Computed values

We ran r2SCAN meta-GGA on rhombohedral SrHfZr$_2$N$_4$ [R3m, No. 160] and found that its ε$_2$^inter(0.5 eV) is 6.0, its ε$_2$^inter(0.75 eV) is 3.1, its ε$_2$^inter(1 eV) is 24, its ε$_2$^inter(1.25 eV) is 17, its ε$_2$^inter(1.5 eV) is 7.0 and its ε$_2$^inter(2 eV) is 1.9.
When tetragonal SrYZn$_2$ [P4/mmm, No. 123] is calculated with r2SCAN meta-GGA, the ε$_2$^inter(0.5 eV) is 43, the ε$_2$^inter(0.75 eV) is 46, the ε$_2$^inter(1 eV) is 22, the ε$_2$^inter(1.25 eV) is 14, the ε$_2$^inter(1.5 eV) is 13 and the ε$_2$^inter(2 eV) is 13.
When orthorhombic Ba$_4$MgAg$_3$ [Pmm2, No. 25] is calculated with r2SCAN meta-GGA, the ε$_2$^inter(0.5 eV) is 52, the ε$_2$^inter(0.75 eV) is 46, the ε$_2$^inter(1 eV) is 33, the ε$_2$^inter(1.25 eV) is 22, the ε$_2$^inter(1.5 eV) is 13 and the ε$_2$^inter(2 eV) is 7.2.
When tetragonal ZrTi$_2$Fe [P4/mmm, No. 123] is calculated with r2SCAN meta-GGA, the ε$_2$^inter(3 eV) is 18 and the ε$_2$^inter(5 eV) is 7.6.
We ran r2SCAN+rVV10 on monoclinic PtAsS$_4$ [C2/m, No. 12] and found that its ε$_2$^inter(3 eV) is 13 and its ε$_2$^inter(5 eV) is 11.
When bcc Rb is calculated with r2SCAN meta-GGA, the ε$_2$^inter(3 eV) is 0.10 and the ε$_2$^inter(5 eV) is 0.14.
We ran r2SCAN meta-GGA on monoclinic Pd$_4$SnGe$_3$ [Pm, No. 6] and found that its ε$_2$^inter(3 eV) is 13 and its ε$_2$^inter(5 eV) is 8.7.
We ran r2SCAN meta-GGA on orthorhombic Ca$_2$Pd$_3$Si$_5$ [Ibam, No. 72] and found that its ε$_2$^inter(3 eV) is 10 and its ε$_2$^inter(5 eV) is 7.9.
When cubic SrLaAu$_2$ [Fm-3m, No. 225] is calculated with r2SCAN meta-GGA, the ε$_2$^inter(3 eV) is 3.0 and the ε$_2$^inter(5 eV) is 6.2.
When TaVCo2 [P4/mmm] is calculated with r2SCAN meta-GGA, the ε$_2$^inter(0.5 eV) is 54, the ε$_2$^inter(0.75 eV) is 33, the ε$_2$^inter(1 eV) is 23, the ε$_2$^inter(1.25 eV) is 18, the ε$_2$^inter(1.5 eV) is 19 and the ε$_2$^inter(2 eV) is 21.
We ran r2SCAN meta-GGA on tetragonal Ag$_4$Zn [I4/mmm, No. 139] and found that its ε$_2$^inter(0.5 eV) is 54, its ε$_2$^inter(0.75 eV) is 15, its ε$_2$^inter(1 eV) is 12, its ε$_2$^inter(1.25 eV) is 7.8, its ε$_2$^inter(1.5 eV) is 7.4 and its ε$_2$^inter(2 eV) is 2.2.
When monoclinic Pd$_2$Au$_5$Zn$_5$ [C2/m, No. 12] is calculated with r2SCAN meta-GGA, the ε$_2$^inter(3 eV) is 9.3 and the ε$_2$^inter(5 eV) is 5.4.